Computed values

crystal & symmetry & case & functional & remark & result & observed \\
\hline
delta′-niobium nitride & P6_3/mmc & -1% biaxial strain in the (10-10) plane & revPBE & - & N(E) within ~0.2 eV of EF 0.197 states/eV per atom; mean Fermi velocity ⟨vF⟩ 4.945 10⁵ m/s & - \\
orthorhombic TaW2 & Fmmm & -2.4% uniaxial strain along [001] & DFT (PBEsol) & - & N(E) within ~0.2 eV of EF 0.441 states/eV per atom; mean Fermi velocity ⟨vF⟩ 7.835 10⁵ m/s; strain energy per atom 9.022 meV/atom; longitudinal stress in uniaxial tension (+) or compression (−) -7.642 GPa & - \\
cubic NaBi2 & Fd-3m & - & MS2 & doubtful & N(E) within ~0.2 eV of EF 0.388 states/eV per atom & - \\
orthorhombic Nb2Mo5 & Fmmm & -1% uniaxial strain along [100] & DFT (PBE) & - & N(E) within ~0.2 eV of EF 0.533 states/eV per atom & - \\
trigonal KErH2 & P-3m1 & - & DFT (PBE) & - & N(E) within ~0.2 eV of EF 3.260 states/eV per atom; mean Fermi velocity ⟨vF⟩ 0.518 10⁵ m/s; spin polarization P close to the Fermi level -80.86 %; highest spin moment of any atom 2.383 μB & - \\
cubic Ni2MnGa & Fm-3m & - & DFT (PBE) & - & N(E) within ~0.2 eV of EF 0.675 states/eV per atom; mean Fermi velocity ⟨vF⟩ 4.244 10⁵ m/s; spin polarization P close to the Fermi level -33.10 %; highest spin moment of any atom 3.221 μB & ordered moment 2.74 μB (L2_1, for Mn, extrapolated to 0 K, polarised neutron scattering) \\
tetragonal La2PtO4 & I4/mmm & - & DFT (PBE) & doubtful & N(E) within ~0.2 eV of EF 0.163 states/eV per atom & - \\
tetragonal Rb2Sn2O5 & P4/mmm & - & DFT (PBEsol) & - & N(E) within ~0.2 eV of EF 0.091 states/eV per atom; G_VRH 37.04 GPa; E_Hill 96.75 GPa; C11 152.7 GPa; C12 124.9 GPa; C13 37.29 GPa & - \\